Calculated properties

HSE06+SOC predicts that mobile holes (h⁺) in C5A3 (C5A3) (remark: The holes are so heavy that they may hop rather than move in bands, which the calculation assumes) has a Seebeck coefficient S at room temperature and doping concentration 1e+18 cm⁻³ of 744 uV/K, a Seebeck coefficient S at room temperature and doping concentration 1e+19 cm⁻³ of 545 uV/K, a Seebeck coefficient S at room temperature and doping concentration 1e+20 cm⁻³ of 346 uV/K and a Seebeck coefficient S at room temperature and doping concentration 1e+21 cm⁻³ of 147 uV/K. r2SCAN+SOC predicts that mobile electrons in tetragonal Ga2GeSe [I-42d] has a Seebeck coefficient S at room temperature and doping concentration 1e+18 cm⁻³ of -143 uV/K, a Seebeck coefficient S at room temperature and doping concentration 1e+19 cm⁻³ of -44 uV/K and a Seebeck coefficient S at room temperature and doping concentration 1e+20 cm⁻³ of -73 uV/K.